Computed values

r2SCAN on r2SCAN+rVV10 geometries gives a surface Ru atom (bonded to H and 9 Ru; 1.2 Å below the adsorbate-free surface's top heavy atom; one of 2 alike) beside intact adsorbed Ta(NMe2)5 on Ru(0001), with a quarter layer of O in hcp hollows (2×2) (coverage 0.99 per nm²) a Bader charge of Ru (ground state) of 0.01 e and a Bader charge of Ru (with the core hole, counting its charge) of -0.27 e.